Simulation summary

r2SCAN + dilute-defect thermodynamics run on Ni3Si (Pm-3m, no. 221), added Si atom, kick-out configuration on an Ni site (remark: not checked against measurements; may not be converged with the cell's size) finished: effective formation energy at low temperature (stoichiometric crystal) = 4.42 eV